Computed values

With DFT (r2SCAN), we obtain for P substituting for Co at the coincidence interface of Si-terminated CoSi2(111) with Ru(0001) (A = 0.86 nm² per solute, coincidence lattice of 7:13 surface meshes, azimuthal rotation 5.2°, Ru strained by 2% and 2%) (remark: not checked against measurements; an idealized interface, with no sites tried inside the Ru; the conductor would break within itself first) a fracture-surface segregation energy of a substitutional solute relative to bulk CoSi₂, solute on the CoSi₂ side (negative if bound) of -1.50 eV.